We ran RPBE//r2SCAN+rVV10 on hydroxylated bixbyite In2O3(111) [3.4 bridging OH nm⁻², 2.3 OH nm⁻² → Br] (1.78 nm² slab cell) and found that its shift of the vacuum level from the unmodified surface (against the potential deep in the slab) is 1.22 eV.